| formula | symmetry | system | method | calculated electronic band gap [eV] |
|---|---|---|---|---|
| bismuth oxysulphide (Bi₂O₂S) | P3̄m1 | +1% biaxial strain in the (0001) plane | HSE06 | 2.37 |
| AgPdGa | P6̄m2 | - | WC | 0.00 |
| TaW3 | Immm | +2% biaxial strain in the (001) plane, other dimensions held | HISS | 0.00 |
| Zr₂Se | P6₃/mmc | +1% biaxial strain in the (11-20) plane | HSE06 | 0.00 |